Formula; Case; Functional; Remark; Result
nitrided SiO₂ film on the polar 4H-SiC surfaces; "Si atom (bonded to 1 H at 1.51 Å, 3 O at 1.66 to 1.76 Å and 1 N at 1.92 Å; bonded to the added H; 2.0 Å into the amorphous SiO2 from the interface at the Si face (0001) of 4H-SiC) at interstitial H (charge -1; 3.1 Å into the amorphous SiO2 from the interface at the Si face (0001) of 4H-SiC) in a stack"; PBEsol ΔSCF on HSE06 geometries; "atoms' shifts narrowly missed their lab check; one small model of the interface; the frozen core made Si's shifts 12% too large in test molecules; includes this model's interface dipole"; "Si 2p BE shift (reference: mean peak position inside defect-free 4H-SiC) 0.35 eV; initial-state contribution to the Si 2p core-level shift relative to the mean line position inside defect-free 4H-SiC -0.51 eV; screening contribution to the Si 2p binding-energy shift, referenced to the average peak position inside the 4H-SiC without the defect 0.86 eV"
zinc-blende Si₀.₅Ge₀.₅; Os dopant on a Si site, an ordered alloy, charge 0, atom: Si with 4 Ge at 2.40 to 2.42 Å, 3.9 Å from the defect; HSE06 ΔSCF on r2SCAN geometries; "such values missed their lab check; metastable, as the same atoms form a lower defect; one k-point can split like atoms by about 0.3 eV; the frozen core may make Si's shifts 10 to 20% too large"; Si 2p XPS chemical shift relative to the defect-free host -0.09 eV
strained Si pseudomorphic on Si₀.₇₅Ge₀.₂₅(001); "Si atom (bonded to 1 H at 1.70 Å and 4 Si at 2.35 to 2.54 Å; bonded to the added H; 0.9 Å into the Si from the interface) at interstitial H (charge -1; 1.9 Å into the Si from the interface) in a stack"; r2SCAN ΔSCF on HSE06 geometries; "atoms' shifts narrowly missed their lab check; one small model of the interface; the frozen core made Si's shifts 12% too large in test molecules"; Si 2p core-level shift relative to the same atom in the defect-free structure -0.43 eV
SiO₂/Si₀.₇₅Ge₀.₂₅(001) stack with the Si₀.₇₅Ge₀.₂₅ coherently strained to silicon; "Si atom (bonded to 1 O at 1.64 Å, 2 Si at 2.33 to 2.35 Å and 1 Ge at 2.39 Å; bonded to the added O; 1.0 Å into the Si0.75Ge0.25 from the interface) at a Si dangling bond (backed by two Si and one Ge, a model of the Pb1 centre) with added OH (charge 0; 0.2 Å into the amorphous SiO2 from the interface) in a stack"; HSE06 ΔSCF; "atoms' shifts narrowly missed their lab check; one small model of the interface; the alloy is an ordered stand-in; the frozen core made Si's shifts 12% too large in test molecules"; Si 2p core-level shift relative to the same atom in the defect-free structure 0.69 eV
Hf₀.₅Zr₀.₅O₂ (orthorhombic, (100) orientation) on SiO₂ (amorphous); "Si atom (bonded to 3 O at 1.62 to 2.17 Å and 1 H at 1.64 Å; bonded to the added H; 0.2 Å into the amorphous SiO2 from the interface) at an O vacancy with added 2 H (charge -2; 0.1 Å into the amorphous SiO2 from the interface) in a stack"; r2SCAN ΔSCF on HSE06 geometries; "atoms' shifts narrowly missed their lab check; one small model of the interface; the alloy is an ordered stand-in; the frozen core made Si's shifts 12% too large in test molecules"; Si 2p core-level shift relative to the same atom in the defect-free structure -2.43 eV
SiO₂/Si(001) stack (structure 2); "Si atom (bonded to 4 O at 1.62 to 1.65 Å; 3.9 Å from the defect's centre; 2.3 Å into the amorphous SiO2 from the other interface) at interstitial H (charge +1; 5.4 Å into the amorphous SiO2 from the interface) in a stack"; HSE06 ΔSCF; "atoms' shifts narrowly missed their lab check; one small model of the interface; the frozen core made Si's shifts 12% too large in test molecules; includes this model's interface dipole"; ΔBE(Si 2p) vs. the interior mean of defect-free Si 5.03 eV
Si(001)–Si₄O₅N₂ interface; "Si atom (bonded to 4 O at 1.62 to 1.63 Å; 1.8 Å from the defect's centre; 4.2 Å into the amorphous Si4O5N2 from the interface) at an N vacancy (charge 0; spin moment 1 μB; 3.0 Å into the amorphous Si4O5N2 from the interface) in a stack"; PBEsol ΔSCF on HSE06 geometries; "atoms' shifts narrowly missed their lab check; one small model of the interface; the mean of any spin-split line; atoms move off their sites; the frozen core made Si's shifts 12% too large in test molecules; includes this model's interface dipole"; ΔBE(Si 2p) vs. the interior mean of defect-free Si 3.29 eV
Si₃N₄ with an overlayer of SiO₂; "Si atom (bonded to 4 O at 1.66 to 1.79 Å and 1 N at 1.71 Å; bonded to the added O; 0.2 Å into the amorphous SiO2 from the interface) at interstitial O (charge -2; 0.8 Å into the amorphous SiO2 from the interface) in a stack"; r2SCAN ΔSCF on HSE06 geometries; "atoms' shifts narrowly missed their lab check; one small model of the interface; atoms move off their sites; the frozen core made Si's shifts 12% too large in test molecules; includes this model's interface dipole"; Si 2p CLS vs. mean BE inside defect-free a-Si₃N₄ -1.32 eV
bilayer model 2 of a-SiO₂ on top of a-InGaZnO₄; "Si atom (bonded to 1 F at 1.57 Å and 3 O at 1.59 to 1.61 Å; bonded to the added F; 3.7 Å into the amorphous SiO2 from the interface) at an O vacancy with added 2 F (charge 0; 5.3 Å into the amorphous SiO2 from the interface) in a stack"; PBEsol ΔSCF on HSE06 geometries; "atoms' shifts narrowly missed their lab check; one small model of the interface; the frozen core made Si's shifts 12% too large in test molecules"; "Si 2p CLS vs. mean BE inside defect-free a-SiO₂ 0.08 eV; initial-state term of the Si 2p XPS chemical shift, measured from the mean peak position within the amorphous SiO₂ layer of the model without the defect 0.00 eV; final-state term in ΔEB(Si 2p), taking the interior mean of the defect-free amorphous SiO₂ as zero 0.08 eV"